GaH₅Sr (Pnma) (T = 300 K) was studied in DFT (r2SCAN), where its percent of heat-carrying phonon scattering due to four-phonon processes equals 16 and its coherences' conductivity κ_C as a percentage of total lattice thermal conductivity equals 11.

A tungsten atom occupying a vanadium lattice site in AgVO₃·H₂O (Pnma) (in the growth environment that most promotes this defect) was studied in r2SCAN+rVV10 with HSE06 band edges (remark: further charges may be stable), where its formation energy for E_F in the middle of the band gap equals 0.70 eV.

A native niobium interstitial in foordite (tin niobate) was studied in r2SCAN with HSE06 band edges, where its E_ZPL (hole capture, initial charge +3) equals 1.52 eV, its lattice relaxation energy for hole capture by the +3 charge state equals 0.86 eV, its mean phonon energy ħω for hole capture at q = +3 equals 60 meV, its lower bound to the Huang-Rhys S factor for hole capture at a centre in charge state +3 equals 14.3, its classical barrier for nonradiative hole capture in charge state +3 equals 0.13 eV and its emission peak energy for radiative hole capture in charge state +3 equals 0.66 eV.

Within r2SCAN with hybrid band edges, 4H-SiC with a Sc₀.₉B₀.₁O₁.₅ overlayer (remark: a learned potential made the glass; this method failed a lab check: barrier for electrons) is found to have a ΔE_c (barrier for electrons) of 0.736 eV.

AsFeORa (P4/nmm) was studied in DFT (r2SCAN), where its magnetization M equals 0.07 μB per atom.

Holes in the valence band of MoNNa₅O₄ (Cmcm) was studied in HSE06 + SOC (remark: The holes are so heavy that they may hop rather than move in bands, which the calculation assumes), where its Seebeck coefficient at 300 K and a carrier concentration of 1e+18 cm⁻³ equals 804 μV K⁻¹, its Seebeck coefficient at 300 K and a carrier concentration of 1e+19 cm⁻³ equals 606 μV K⁻¹, its Seebeck coefficient at 300 K and a carrier concentration of 1e+20 cm⁻³ equals 408 μV K⁻¹ and its Seebeck coefficient at 300 K and a carrier concentration of 1e+21 cm⁻³ equals 216 μV K⁻¹.

Within DFT (r2SCAN), recoil-free γ-ray resonance absorption by iridium-193 in GeIrSc (P6̄2m) is found to have an electric quadrupole splitting at the iridium nucleus of 1.75 mm/s, a zz component of the Ir electric-field-gradient tensor in its principal axis system of 11.3 ×10²¹ V/m² and an asymmetry parameter of the electric field gradient at Ir of 0.16.

Conduction-band electrons in Ba₂S₄Ti (Pnma) was studied in HSE06 + SOC, where its (PF/τ)_max (900 K) equals 15 ×10¹⁰ W/(m K² s).

Within r2SCAN with HSE06 band edges, thallium on top of Cd₂SeTe(001) (remark: this method failed a lab check: a barrier's change between two contacts on one III–V crystal; this method failed a lab check: a barrier's change between two nitrides or other such compounds on Si or Ge) is found to have an n-type Schottky barrier height of 0.00 eV.

Within r2SCAN+rVV10, Cd2Zn2Te3Se (C2) is found to have a root-mean-square displacement of Cd along one axis at 298 K of 0.141 Å, a root-mean-square displacement of Zn along one axis at 298 K of 0.131 Å, a root-mean-square displacement of Te along one axis at 298 K of 0.117 Å and a root-mean-square displacement of Se along one axis at 298 K of 0.115 Å.

Within r2SCAN+rVV10, recoil-free γ-ray resonance absorption by osmium-189 in Cl₆KOsRb (P312) is found to have an eQV_zz(Os) of -25.40 mm/s, a zz component of the Os electric-field-gradient tensor in its principal axis system of -35.7 ×10²¹ V/m² and an asymmetry parameter of the electric field gradient at Os of 0.89.

In experiments on Fe3B (tetragonal, I-4), the magnetic anisotropy constant is -0.32 MJ/m³ (298 K). cementite-type triiron boride was studied in r2SCAN + SOC, where its magneto-crystalline anisotropy energy density K_MCA equals 0.016 MJ/m³ and its magnetic anisotropy ΔE equals 0.0013 meV per magnetic atom.